Simulation summary

formula & space group & method & remark & hole mass (harmonic mean over directions) [m_e] \\
\hline
Li$_2$ZnBr$_4$ & I$\bar{4}$, no. 82 & r²SCAN & doubtful & 1.139 \\
Rb$_2$GeCl$_2$Br$_4$ & C2/m, no. 12 & LDA & doubtful & 1.032 \\